## monoclinic PtGe2Te2Se2 (C2/m)
r²SCAN+rVV10 results
effective mass of holes in the [10−1] direction: 0.23 m_e
b-axis hole effective mass: 0.46 m_e
hole effective mass at 14° from [101]: 0.90 m_e

## monoclinic TaTe2 (C2/m)
r²SCAN+rVV10 results
density of states at the Fermi energy including spin-orbit interaction: 0.02 per eV per atom

## CdGa2I2Br2 (C2/m)
r²SCAN+rVV10 results
energy above the convex hull: 91 meV atom⁻¹
cohesive energy of the solid: 2.47 eV per atom
ρ_calc: 4.87 g cm⁻³
formation energy with SOC: -0.566 eV per atom

## tetragonal La2IrPdC (P4/mmm)
r²SCAN results
(ρλ)_max (worst transport axis): 22.9 ×10⁻¹⁶ Ω m²

## rhombohedral Y5S4 (R-3m)
r²SCAN results
ΔEf: -2.00 eV per atom

## SnB12H12 (C2/c)
HSE results
calculated band gap: 4.31 eV

## orthorhombic BaLaAg4 (Pmmm)
r²SCAN results
average QTAIM charge of Ba: 1.23 e
average QTAIM charge of La: 1.52 e
average QTAIM charge of Ag: -0.69 e

## orthorhombic LaPd5Sb2 (Immm)
r²SCAN results
magnitude of e²qQ/h at the Sb site: 158 MHz
highest zero-field quadrupole resonance frequency of the Sb nuclei: 42.7 MHz